DFT results

r²SCAN+rVV10 predicts that CdCeRbSe3 (Cmcm) has a minimum Cd–Se interatomic distance of 2.60 Å, a minimum Ce–Se interatomic distance of 2.99 Å and a minimum Rb–Se interatomic distance of 3.45 Å. r²SCAN gives Ta2Se (C2/m) a minimum Ta–Se interatomic distance of 2.63 Å.